Relaxed structures from a DFT study of the reaction SiH2(NEt2)2 → SiH2(NEt2)* + NEt2* (dissociative adsorption) on bare Ge(100), with buckled dimers (p(2×2))

They can include metastable forms and reference structures, such as a clean host or a free molecule. Learned potentials proposed many of the starting structures, and made any amorphous part.

A slab (C8Ge56H38N2Si), relaxed in r2SCAN+rVV10 with the first 32 atoms held:
105
Lattice="11.3135 0 0 0 11.3135 0 0 0 30" pbc="T T F"
H 3.683 0.842 6.007
H 9.322 0.855 6
H 4.815 1.974 6.007
H 10.459 1.992 6
H 0.855 3.665 6
H 6.498 3.683 6.007
H 1.992 4.802 6
H 7.63 4.815 6.007
H 3.665 6.511 6
H 9.34 6.498 6.007
H 4.802 7.649 6
H 10.472 7.63 6.007
H 0.842 9.34 6.007
H 6.511 9.322 6
H 1.974 10.472 6.007
H 7.649 10.459 6
Ge 2.828 0 6.938
Ge 8.485 0 6.938
Ge 0 2.828 6.938
Ge 5.657 2.828 6.938
Ge 2.828 5.657 6.938
Ge 8.485 5.657 6.938
Ge 0 8.485 6.938
Ge 5.657 8.485 6.938
Ge 1.414 1.414 8.352
Ge 7.071 1.414 8.352
Ge 4.243 4.243 8.352
Ge 9.899 4.243 8.352
Ge 1.414 7.071 8.352
Ge 7.071 7.071 8.352
Ge 4.243 9.899 8.352
Ge 9.899 9.899 8.352
Ge 11.308 0.012 9.761
Ge 8.53 2.788 9.76
Ge 2.776 2.88 9.758
Ge 0.008 5.649 9.765
Ge 5.642 5.665 9.759
Ge 2.869 8.441 9.761
Ge 8.451 8.52 9.757
Ge 5.669 11.301 9.756
Ge 4.217 1.438 11.059
Ge 7.096 4.231 11.076
Ge 9.88 7.091 11.095
Ge 1.424 9.868 11.083
Ge 7.06 9.911 11.249
Ge 9.935 1.409 11.263
Ge 1.39 4.267 11.276
Ge 4.25 7.04 11.264
Ge 2.83 0.001 12.442
Ge 5.654 2.825 12.438
Ge 8.496 5.637 12.472
Ge 0.027 8.46 12.484
Ge 2.814 5.66 12.75
Ge 5.674 8.459 12.695
Ge 8.516 11.297 12.691
Ge 11.308 2.848 12.752
Ge 7.117 1.543 13.994
Ge 4.234 4.085 14.047
Ge 9.887 9.743 14.05
Ge 4.114 9.857 14.002
Ge 1.585 1.439 14.05
Ge 9.74 4.268 14.079
Ge 7.239 7.1 14.052
Ge 1.4 7.211 14.097
Ge 5.01 0.654 14.794
Ge 6.373 4.955 14.83
Ge 0.716 10.612 14.83
Ge 10.649 6.316 15.174
Ge 3.344 2.334 15.62
Ge 8.024 3.219 15.61
Ge 2.439 8.947 15.616
Ge 8.868 8.119 15.674
H 0.625 3.783 15.879
H 2.348 5.373 16.762
Si 1.142 4.558 17.023
H 0.687 7.745 17.095
H 0.621 1.887 17.165
N 11.152 5.821 17.217
H 9.772 4.252 17.375
H 9.058 5.852 17.407
C 9.892 5.255 17.794
C 0.216 7.121 17.858
H 10.597 7.619 18.133
C 0.801 2.114 18.223
N 1.325 3.483 18.337
H 1.596 1.429 18.542
H 9.996 2.403 18.595
H 2.166 6.74 18.717
H 10.577 0.775 18.914
C 10.834 1.834 19
H 3.24 2.93 18.98
C 1.166 7.029 19.041
H 2.867 4.636 19.13
C 2.447 3.636 19.263
C 9.801 5.199 19.309
H 1.254 8.016 19.497
H 8.86 4.71 19.568
H 10.614 4.619 19.743
H 9.788 6.194 19.756
H 0.827 6.329 19.804
H 10.934 2.078 20.058
C 2.085 3.433 20.727
H 1.732 2.418 20.912
H 1.304 4.128 21.043
H 2.964 3.597 21.354

A slab (C8Ge56H38N2Si), relaxed in r2SCAN+rVV10 with the first 32 atoms held:
105
Lattice="11.3135 0 0 0 11.3135 0 0 0 30" pbc="T T F"
H 3.683 0.842 6.007
H 9.322 0.855 6
H 4.815 1.974 6.007
H 10.459 1.992 6
H 0.855 3.665 6
H 6.498 3.683 6.007
H 1.992 4.802 6
H 7.63 4.815 6.007
H 3.665 6.511 6
H 9.34 6.498 6.007
H 4.802 7.649 6
H 10.472 7.63 6.007
H 0.842 9.34 6.007
H 6.511 9.322 6
H 1.974 10.472 6.007
H 7.649 10.459 6
Ge 2.828 0 6.938
Ge 8.485 0 6.938
Ge 0 2.828 6.938
Ge 5.657 2.828 6.938
Ge 2.828 5.657 6.938
Ge 8.485 5.657 6.938
Ge 0 8.485 6.938
Ge 5.657 8.485 6.938
Ge 1.414 1.414 8.352
Ge 7.071 1.414 8.352
Ge 4.243 4.243 8.352
Ge 9.899 4.243 8.352
Ge 1.414 7.071 8.352
Ge 7.071 7.071 8.352
Ge 4.243 9.899 8.352
Ge 9.899 9.899 8.352
Ge 11.304 0.015 9.759
Ge 8.527 2.785 9.763
Ge 2.775 2.882 9.756
Ge 0.008 5.65 9.762
Ge 5.651 5.66 9.764
Ge 2.869 8.439 9.759
Ge 8.447 8.522 9.755
Ge 5.668 11.304 9.757
Ge 4.221 1.448 11.06
Ge 7.11 4.234 11.095
Ge 9.88 7.093 11.087
Ge 1.429 9.879 11.074
Ge 7.057 9.913 11.248
Ge 9.925 1.4 11.267
Ge 1.386 4.266 11.271
Ge 4.254 7.037 11.26
Ge 2.838 0.006 12.436
Ge 5.65 2.834 12.454
Ge 8.526 5.637 12.489
Ge 0.011 8.484 12.463
Ge 11.306 2.84 12.743
Ge 2.81 5.661 12.74
Ge 5.676 8.458 12.69
Ge 8.503 11.292 12.707
Ge 1.561 1.418 14.038
Ge 7.104 1.547 14.014
Ge 7.224 7.074 14.041
Ge 1.395 7.237 14.044
Ge 4.118 9.859 13.995
Ge 4.191 4.071 14.067
Ge 9.768 4.251 14.103
Ge 9.856 9.713 14.065
Ge 4.988 0.659 14.804
Ge 6.338 4.939 14.816
Ge 0.686 10.597 14.816
Ge 10.713 6.293 15.188
Ge 3.289 2.312 15.64
Ge 8.007 3.241 15.613
Ge 2.423 8.949 15.586
Ge 8.858 8.054 15.685
H 1.66 4.77 16.13
H 2.066 6.374 16.72
H 10.981 3.71 16.982
C 1.582 5.433 17
N 0.128 5.745 17.187
H 0.151 8.323 17.227
H 9.603 4.753 17.257
C 10.627 4.555 17.58
H 3.38 4.795 17.931
C 2.316 4.807 18.173
Si 11.122 7.245 18.176
H 2.021 3.77 18.331
H 2.435 7.959 18.467
H 9.707 7.117 18.569
C 10.59 4.187 19.056
H 2.174 5.373 19.094
H 1.408 10.12 19.066
H 9.904 3.345 19.169
H 0.244 3.891 19.451
C 2.057 8.105 19.483
N 0.736 7.478 19.584
H 10.2 5.004 19.666
H 3.054 10.006 19.696
C 2.046 9.598 19.781
H 2.762 7.589 20.146
H 1.682 9.812 20.788
H 10.476 7.016 20.857
C 0.218 7.288 20.935
H 0.915 5.259 21.259
H 0.243 8.243 21.476
C 0.957 6.232 21.749
H 2.006 6.494 21.893
H 0.504 6.137 22.738

A slab (C8Ge56H38N2Si), relaxed in r2SCAN+rVV10 with the first 32 atoms held:
105
Lattice="11.3135 0 0 0 11.3135 0 0 0 30" pbc="T T F"
H 3.683 0.842 6.007
H 9.322 0.855 6
H 4.815 1.974 6.007
H 10.459 1.992 6
H 0.855 3.665 6
H 6.498 3.683 6.007
H 1.992 4.802 6
H 7.63 4.815 6.007
H 3.665 6.511 6
H 9.34 6.498 6.007
H 4.802 7.649 6
H 10.472 7.63 6.007
H 0.842 9.34 6.007
H 6.511 9.322 6
H 1.974 10.472 6.007
H 7.649 10.459 6
Ge 2.828 0 6.938
Ge 8.485 0 6.938
Ge 0 2.828 6.938
Ge 5.657 2.828 6.938
Ge 2.828 5.657 6.938
Ge 8.485 5.657 6.938
Ge 0 8.485 6.938
Ge 5.657 8.485 6.938
Ge 1.414 1.414 8.352
Ge 7.071 1.414 8.352
Ge 4.243 4.243 8.352
Ge 9.899 4.243 8.352
Ge 1.414 7.071 8.352
Ge 7.071 7.071 8.352
Ge 4.243 9.899 8.352
Ge 9.899 9.899 8.352
Ge 11.294 0.024 9.752
Ge 8.536 2.778 9.762
Ge 2.79 2.862 9.76
Ge 0.011 5.638 9.765
Ge 5.655 5.662 9.762
Ge 2.861 8.452 9.75
Ge 8.445 8.522 9.758
Ge 5.67 11.305 9.768
Ge 4.222 1.432 11.097
Ge 7.109 4.22 11.086
Ge 9.895 7.103 11.081
Ge 1.433 9.904 11.057
Ge 4.253 7.056 11.239
Ge 9.915 1.392 11.283
Ge 1.378 4.226 11.267
Ge 7.074 9.93 11.266
Ge 11.267 8.576 12.428
Ge 2.764 0.05 12.463
Ge 5.657 2.842 12.476
Ge 8.499 5.671 12.474
Ge 2.828 5.642 12.677
Ge 5.661 8.476 12.685
Ge 0.028 2.776 12.771
Ge 8.519 11.282 12.761
Ge 1.314 7.156 13.908
Ge 4.137 9.948 13.972
Ge 1.467 1.268 14.145
Ge 7.106 1.557 14.056
Ge 4.192 4.101 14.069
Ge 9.73 4.16 14.071
Ge 7.211 7.104 14.053
Ge 10.016 9.831 14.118
Ge 4.939 0.776 14.835
Ge 6.34 4.96 14.84
Ge 10.49 6.346 14.806
Ge 2.121 9.133 15.178
Ge 3.199 2.389 15.619
Ge 8.908 8.111 15.613
Ge 8.016 3.259 15.67
Ge 0.339 10.925 15.709
H 4.349 7.257 15.773
H 2.41 5.751 16.314
H 4.888 8.799 16.402
C 4.365 7.879 16.674
N 2.941 8.227 16.973
H 0.541 7.31 17.065
H 3.289 11.012 17.135
Si 1.898 6.751 17.272
H 6.153 7.034 17.465
C 5.116 7.166 17.783
H 4.7 6.18 17.993
H 4.649 10.282 18.01
C 3.571 10.448 18.025
C 2.782 9.162 18.134
H 1.715 9.398 18.19
H 3.24 4.567 18.269
H 5.128 7.741 18.711
N 1.932 6.084 18.833
H 3.343 11.077 18.888
H 3.051 8.622 19.048
C 2.638 4.838 19.141
H 10.608 5.417 19.235
H 1.92 4.018 19.259
H 0.6 7.531 19.51
C 1.008 6.578 19.856
C 11.169 5.626 20.148
H 4.233 5.748 20.299
C 3.522 4.923 20.377
H 4.084 3.996 20.496
H 0.203 4.677 20.558
H 1.559 6.803 20.778
H 10.489 6.073 20.876
H 2.933 5.069 21.284

A slab (C8Ge56H38N2Si), relaxed in r2SCAN+rVV10 with the first 32 atoms held:
105
Lattice="11.3135 0 0 0 11.3135 0 0 0 30" pbc="T T F"
H 3.683 0.842 6.007
H 9.322 0.855 6
H 4.815 1.974 6.007
H 10.459 1.992 6
H 0.855 3.665 6
H 6.498 3.683 6.007
H 1.992 4.802 6
H 7.63 4.815 6.007
H 3.665 6.511 6
H 9.34 6.498 6.007
H 4.802 7.648 6
H 10.472 7.63 6.007
H 0.842 9.34 6.007
H 6.511 9.322 6
H 1.974 10.472 6.007
H 7.648 10.459 6
Ge 2.828 0 6.938
Ge 8.485 0 6.938
Ge 0 2.828 6.938
Ge 5.657 2.828 6.938
Ge 2.828 5.657 6.938
Ge 8.485 5.657 6.938
Ge 0 8.485 6.938
Ge 5.657 8.485 6.938
Ge 1.414 1.414 8.352
Ge 7.071 1.414 8.352
Ge 4.243 4.243 8.352
Ge 9.899 4.243 8.352
Ge 1.414 7.071 8.352
Ge 7.071 7.071 8.352
Ge 4.243 9.899 8.352
Ge 9.899 9.899 8.352
Ge 11.305 0.015 9.758
Ge 8.529 2.786 9.761
Ge 2.774 2.882 9.755
Ge 0.007 5.65 9.763
Ge 5.652 5.661 9.762
Ge 2.871 8.439 9.759
Ge 8.448 8.519 9.757
Ge 5.669 11.303 9.756
Ge 4.218 1.445 11.058
Ge 7.11 4.234 11.091
Ge 9.879 7.091 11.094
Ge 1.427 9.876 11.072
Ge 7.057 9.911 11.248
Ge 9.928 1.404 11.265
Ge 1.385 4.266 11.272
Ge 4.256 7.038 11.259
Ge 2.834 0.002 12.434
Ge 5.652 2.832 12.447
Ge 8.523 5.631 12.495
Ge 0.015 8.482 12.467
Ge 11.305 2.842 12.748
Ge 2.815 5.66 12.736
Ge 5.675 8.458 12.696
Ge 8.506 11.293 12.697
Ge 1.565 1.42 14.035
Ge 7.109 1.543 14.002
Ge 7.229 7.079 14.047
Ge 1.409 7.238 14.045
Ge 4.113 9.861 13.999
Ge 4.199 4.074 14.058
Ge 9.769 4.253 14.116
Ge 9.857 9.723 14.059
Ge 4.994 0.662 14.793
Ge 6.341 4.944 14.82
Ge 0.689 10.599 14.816
Ge 10.718 6.313 15.176
Ge 3.298 2.313 15.629
Ge 8.002 3.227 15.617
Ge 2.423 8.952 15.598
Ge 8.87 8.064 15.68
H 1.616 4.775 16.134
H 2.202 6.294 16.799
C 1.59 5.415 17.022
H 10.757 3.422 17.081
N 0.179 5.888 17.181
H 0.436 7.977 17.218
H 9.047 5.312 17.34
Si 10.3 4.649 17.76
C 0.057 7.201 17.891
H 3.202 4.38 17.954
H 10.3 7.39 18.008
C 2.169 4.638 18.194
H 1.643 3.695 18.348
H 2.16 5.202 19.123
H 1.848 7.327 19.115
C 0.764 7.33 19.229
H 11.217 2.56 19.304
N 10.178 4.351 19.432
H 7.435 4.252 19.599
H 9.102 6.111 19.703
H 0.487 8.294 19.661
H 0.474 6.545 19.928
C 10.695 3.142 20.067
C 9.279 5.174 20.24
H 9.861 2.512 20.404
C 7.938 4.512 20.532
H 1.178 4.002 20.923
H 8.055 3.602 21.122
H 7.296 5.191 21.096
C 0.319 3.408 21.237
H 9.773 5.457 21.177
H 0.686 2.465 21.645
H 11.127 3.94 22.046

A slab (C8Ge56H38N2Si), relaxed in r2SCAN+rVV10 with the first 32 atoms held:
105
Lattice="11.3135 0 0 0 11.3135 0 0 0 30" pbc="T T F"
H 3.683 0.842 6.007
H 9.322 0.855 6
H 4.815 1.974 6.007
H 10.459 1.992 6
H 0.855 3.665 6
H 6.498 3.683 6.007
H 1.992 4.802 6
H 7.63 4.815 6.007
H 3.665 6.511 6
H 9.34 6.498 6.007
H 4.802 7.649 6
H 10.472 7.63 6.007
H 0.842 9.34 6.007
H 6.511 9.322 6
H 1.974 10.472 6.007
H 7.649 10.459 6
Ge 2.828 0 6.938
Ge 8.485 0 6.938
Ge 0 2.828 6.938
Ge 5.657 2.828 6.938
Ge 2.828 5.657 6.938
Ge 8.485 5.657 6.938
Ge 0 8.485 6.938
Ge 5.657 8.485 6.938
Ge 1.414 1.414 8.352
Ge 7.071 1.414 8.352
Ge 4.243 4.243 8.352
Ge 9.899 4.243 8.352
Ge 1.414 7.071 8.352
Ge 7.071 7.071 8.352
Ge 4.243 9.899 8.352
Ge 9.899 9.899 8.352
Ge 11.305 0.007 9.762
Ge 8.518 2.795 9.76
Ge 2.793 2.868 9.757
Ge 0.015 5.646 9.757
Ge 5.642 5.67 9.761
Ge 2.875 8.439 9.764
Ge 8.444 8.525 9.755
Ge 5.664 11.303 9.76
Ge 4.231 1.439 11.086
Ge 7.079 4.227 11.087
Ge 9.873 7.08 11.071
Ge 1.437 9.875 11.087
Ge 9.913 1.401 11.253
Ge 1.415 4.273 11.253
Ge 4.262 7.051 11.277
Ge 7.039 9.904 11.254
Ge 8.443 5.699 12.449
Ge 2.823 0.013 12.469
Ge 5.616 2.867 12.471
Ge 11.295 8.482 12.459
Ge 0.014 2.835 12.688
Ge 2.845 5.641 12.746
Ge 5.669 8.474 12.742
Ge 8.479 11.302 12.692
Ge 7.011 1.491 14.003
Ge 9.816 4.306 13.973
Ge 1.451 7.234 14.048
Ge 9.851 9.746 14.047
Ge 1.561 1.467 14.06
Ge 4.268 4.113 14.096
Ge 7.2 7.045 14.073
Ge 4.077 9.861 14.052
Ge 10.619 6.428 14.841
Ge 0.665 10.647 14.813
Ge 4.881 0.691 14.865
Ge 7.908 3.414 15.263
Ge 6.129 5.197 15.297
Ge 2.343 8.964 15.63
Ge 3.247 2.421 15.679
Ge 8.891 8.061 15.662
H 8.675 0.323 16.117
H 11.126 2.906 16.389
H 3.08 6.043 16.628
H 6.029 9.064 16.724
N 8.429 2.972 16.979
C 8.75 0.475 17.197
H 9.508 4.726 17.19
H 9.809 0.532 17.45
H 6.927 1.594 17.394
C 10.914 3.118 17.441
C 7.994 1.738 17.609
C 9.514 3.71 17.602
H 4.544 9.52 17.57
Si 6.027 5.543 17.672
C 2.93 5.869 17.698
C 5.603 9.292 17.706
H 8.331 10.904 17.683
H 0.359 3.818 17.802
H 3.221 4.84 17.921
H 1.861 5.963 17.902
H 11.031 2.189 18
H 7.436 5.782 18.079
H 6.093 10.189 18.093
H 5.543 4.264 18.263
N 5.137 6.891 18.253
H 3.3 7.878 18.305
C 3.702 6.883 18.523
H 8.062 1.875 18.697
H 9.285 3.829 18.67
H 6.883 7.918 18.745
C 5.812 8.119 18.66
H 3.526 6.697 19.594
H 5.462 8.396 19.665

A slab (C8Ge56H38N2Si), relaxed in r2SCAN+rVV10 with the first 32 atoms held:
105
Lattice="11.3135 0 0 0 11.3135 0 0 0 30" pbc="T T F"
H 3.683 0.842 6.007
H 9.322 0.855 6
H 4.815 1.974 6.007
H 10.459 1.992 6
H 0.855 3.665 6
H 6.498 3.683 6.007
H 1.992 4.802 6
H 7.63 4.815 6.007
H 3.665 6.511 6
H 9.34 6.498 6.007
H 4.802 7.649 6
H 10.472 7.63 6.007
H 0.842 9.34 6.007
H 6.511 9.322 6
H 1.974 10.472 6.007
H 7.649 10.459 6
Ge 2.828 0 6.938
Ge 8.485 0 6.938
Ge 0 2.828 6.938
Ge 5.657 2.828 6.938
Ge 2.828 5.657 6.938
Ge 8.485 5.657 6.938
Ge 0 8.485 6.938
Ge 5.657 8.485 6.938
Ge 1.414 1.414 8.352
Ge 7.071 1.414 8.352
Ge 4.243 4.243 8.352
Ge 9.899 4.243 8.352
Ge 1.414 7.071 8.352
Ge 7.071 7.071 8.352
Ge 4.243 9.899 8.352
Ge 9.899 9.899 8.352
Ge 11.307 0.008 9.763
Ge 8.519 2.795 9.76
Ge 2.79 2.869 9.753
Ge 0.013 5.648 9.76
Ge 5.642 5.672 9.759
Ge 2.874 8.44 9.766
Ge 8.445 8.521 9.754
Ge 5.666 11.299 9.76
Ge 4.228 1.439 11.075
Ge 7.083 4.233 11.084
Ge 9.874 7.083 11.08
Ge 1.439 9.878 11.092
Ge 9.913 1.399 11.254
Ge 1.417 4.275 11.254
Ge 4.262 7.051 11.277
Ge 7.042 9.897 11.254
Ge 5.611 2.871 12.447
Ge 2.829 0.018 12.472
Ge 8.445 5.699 12.46
Ge 11.294 8.49 12.467
Ge 0.02 2.833 12.687
Ge 2.846 5.643 12.748
Ge 5.675 8.463 12.746
Ge 8.478 11.298 12.689
Ge 7.005 1.498 13.965
Ge 9.84 4.316 13.977
Ge 1.451 7.24 14.046
Ge 1.561 1.467 14.064
Ge 4.277 4.108 14.085
Ge 7.201 7.034 14.096
Ge 9.843 9.75 14.062
Ge 4.086 9.857 14.053
Ge 4.891 0.689 14.841
Ge 0.663 10.648 14.812
Ge 10.626 6.438 14.867
Ge 7.946 3.396 15.241
Ge 6.135 5.169 15.316
Ge 2.346 8.97 15.624
Ge 3.262 2.416 15.667
Ge 8.884 8.066 15.684
H 8.183 0.053 16.375
H 2.561 5.388 16.456
H 10.542 3.36 16.656
N 8.549 2.758 16.857
H 5.391 8.324 16.859
H 6.712 1.864 17.276
C 8.242 0.353 17.425
C 9.817 3.141 17.45
C 2.148 5.573 17.451
H 1.732 6.583 17.461
C 7.757 1.789 17.598
H 1.33 4.866 17.611
H 9.281 0.24 17.743
Si 5.842 5.409 17.694
H 9.431 5.239 17.824
C 5.341 8.481 17.942
H 10.223 2.281 17.997
H 7.636 10.971 18.011
H 5.092 9.532 18.109
H 5.816 4.015 18.211
H 7.064 6.099 18.177
H 3.3 7.929 18.187
N 4.433 6.177 18.295
C 9.709 4.342 18.384
H 6.332 8.299 18.358
H 3.51 4.329 18.545
C 3.227 5.385 18.514
C 4.273 7.602 18.569
H 7.751 2.06 18.663
H 10.656 4.534 18.894
H 8.942 4.175 19.143
H 2.817 5.629 19.504
H 4.255 7.763 19.658

A slab (C8Ge56H38N2Si), relaxed in r2SCAN+rVV10 with the first 32 atoms held:
105
Lattice="11.3135 0 0 0 11.3135 0 0 0 30" pbc="T T F"
H 3.683 0.842 6.007
H 9.322 0.855 6
H 4.815 1.974 6.007
H 10.459 1.992 6
H 0.855 3.665 6
H 6.498 3.683 6.007
H 1.992 4.802 6
H 7.63 4.815 6.007
H 3.665 6.511 6
H 9.34 6.498 6.007
H 4.802 7.649 6
H 10.472 7.63 6.007
H 0.842 9.34 6.007
H 6.511 9.322 6
H 1.974 10.472 6.007
H 7.649 10.459 6
Ge 2.828 0 6.938
Ge 8.485 0 6.938
Ge 0 2.828 6.938
Ge 5.657 2.828 6.938
Ge 2.828 5.657 6.938
Ge 8.485 5.657 6.938
Ge 0 8.485 6.938
Ge 5.657 8.485 6.938
Ge 1.414 1.414 8.352
Ge 7.071 1.414 8.352
Ge 4.243 4.243 8.352
Ge 9.899 4.243 8.352
Ge 1.414 7.071 8.352
Ge 7.071 7.071 8.352
Ge 4.243 9.899 8.352
Ge 9.899 9.899 8.352
Ge 11.307 0.006 9.763
Ge 8.519 2.794 9.76
Ge 2.792 2.868 9.753
Ge 0.016 5.648 9.761
Ge 5.64 5.674 9.758
Ge 2.874 8.439 9.767
Ge 8.444 8.523 9.753
Ge 5.665 11.299 9.762
Ge 4.226 1.438 11.08
Ge 7.081 4.233 11.079
Ge 9.875 7.085 11.075
Ge 1.437 9.875 11.093
Ge 9.916 1.4 11.252
Ge 1.422 4.274 11.255
Ge 4.263 7.051 11.28
Ge 7.038 9.893 11.256
Ge 8.442 5.703 12.448
Ge 2.824 0.016 12.474
Ge 5.611 2.875 12.45
Ge 11.293 8.487 12.47
Ge 0.019 2.836 12.683
Ge 8.482 11.292 12.685
Ge 2.85 5.642 12.754
Ge 5.67 8.464 12.755
Ge 6.988 1.475 13.956
Ge 9.808 4.296 13.96
Ge 1.561 1.473 14.063
Ge 4.286 4.112 14.099
Ge 7.208 7.033 14.092
Ge 1.446 7.229 14.056
Ge 9.847 9.753 14.063
Ge 4.07 9.853 14.059
Ge 10.616 6.409 14.844
Ge 0.66 10.657 14.821
Ge 4.873 0.683 14.868
Ge 7.907 3.35 15.242
Ge 6.156 5.17 15.331
Ge 2.332 8.965 15.634
Ge 3.251 2.428 15.679
Ge 8.898 8.054 15.672
H 11.15 3.131 16.299
H 7.862 0.796 16.54
H 6.001 8.92 16.634
H 9.598 0.946 16.748
H 3.049 5.992 16.673
N 8.466 2.748 16.911
C 8.627 1.315 17.126
H 9.3 4.621 17.247
C 10.911 3.194 17.365
H 4.611 9.536 17.537
C 9.453 3.59 17.587
C 5.654 9.225 17.625
Si 5.952 5.488 17.707
C 2.862 5.9 17.747
H 11.147 2.227 17.813
H 0.263 3.934 17.813
H 1.795 6.068 17.911
H 6.242 10.094 17.938
H 3.09 4.876 18.047
H 5.367 4.227 18.236
H 7.348 5.635 18.192
H 3.308 7.924 18.244
N 5.104 6.865 18.277
C 3.667 6.928 18.524
C 8.471 0.921 18.588
C 5.827 8.084 18.624
H 9.238 3.605 18.663
H 6.891 7.846 18.707
H 8.535 11.149 18.686
H 7.504 1.253 18.972
H 9.253 1.355 19.213
H 3.47 6.812 19.601
H 5.5 8.415 19.62

A slab (C8Ge56H38N2Si), relaxed in r2SCAN+rVV10 with the first 32 atoms held:
105
Lattice="11.3135 0 0 0 11.3135 0 0 0 30" pbc="T T F"
H 3.683 0.842 6.007
H 9.322 0.855 6
H 4.815 1.974 6.007
H 10.459 1.992 6
H 0.855 3.665 6
H 6.498 3.683 6.007
H 1.992 4.802 6
H 7.63 4.815 6.007
H 3.665 6.511 6
H 9.34 6.498 6.007
H 4.802 7.648 6
H 10.472 7.63 6.007
H 0.842 9.34 6.007
H 6.511 9.322 6
H 1.974 10.472 6.007
H 7.648 10.459 6
Ge 2.828 0 6.938
Ge 8.485 0 6.938
Ge 0 2.828 6.938
Ge 5.657 2.828 6.938
Ge 2.828 5.657 6.938
Ge 8.485 5.657 6.938
Ge 0 8.485 6.938
Ge 5.657 8.485 6.938
Ge 1.414 1.414 8.352
Ge 7.071 1.414 8.352
Ge 4.243 4.243 8.352
Ge 9.899 4.243 8.352
Ge 1.414 7.071 8.352
Ge 7.071 7.071 8.352
Ge 4.243 9.899 8.352
Ge 9.899 9.899 8.352
Ge 11.305 0.009 9.762
Ge 8.516 2.797 9.76
Ge 2.789 2.87 9.757
Ge 0.014 5.646 9.757
Ge 5.644 5.671 9.762
Ge 2.875 8.438 9.762
Ge 8.446 8.52 9.756
Ge 5.667 11.303 9.756
Ge 4.239 1.446 11.076
Ge 7.083 4.231 11.093
Ge 9.877 7.077 11.078
Ge 1.441 9.876 11.083
Ge 7.04 9.901 11.25
Ge 9.909 1.403 11.252
Ge 1.408 4.273 11.258
Ge 4.26 7.051 11.277
Ge 2.839 0.015 12.45
Ge 5.613 2.874 12.47
Ge 8.454 5.694 12.466
Ge 11.297 8.487 12.459
Ge 0.01 2.829 12.698
Ge 2.838 5.643 12.747
Ge 5.67 8.474 12.738
Ge 8.473 11.305 12.686
Ge 1.577 1.453 14.036
Ge 7.012 1.5 13.99
Ge 9.826 4.305 14.015
Ge 9.851 9.754 14.041
Ge 4.076 9.863 14.043
Ge 4.255 4.113 14.098
Ge 7.198 7.046 14.075
Ge 1.446 7.238 14.051
Ge 0.681 10.633 14.791
Ge 4.897 0.687 14.856
Ge 10.613 6.445 14.867
Ge 7.88 3.454 15.26
Ge 6.101 5.213 15.308
Ge 2.355 8.963 15.63
Ge 3.242 2.411 15.675
Ge 8.877 8.085 15.663
H 10.069 1.247 15.883
H 3.125 6.119 16.664
H 6.013 9.178 16.651
H 10.267 3.527 16.928
C 10.194 1.377 16.962
N 8.267 2.995 17.031
H 7.411 1.043 17.163
H 11.26 1.297 17.195
H 6.3 2.397 17.295
C 9.659 2.741 17.386
H 9.675 0.555 17.46
C 7.299 2.056 17.593
H 4.61 9.701 17.593
Si 6.082 5.661 17.672
C 2.999 5.974 17.741
C 5.666 9.43 17.657
H 3.308 4.956 17.986
H 7.503 5.92 18.013
H 1.934 6.059 17.965
H 6.222 10.306 18.001
N 5.205 7.031 18.216
H 5.609 4.42 18.345
H 3.36 8.004 18.285
H 9.772 2.866 18.469
C 3.777 7.02 18.52
C 5.895 8.256 18.604
H 6.968 8.051 18.655
C 7.355 1.968 19.11
H 6.526 1.357 19.472
H 8.281 1.51 19.459
H 7.27 2.961 19.556
H 3.628 6.862 19.601
H 5.58 8.534 19.62
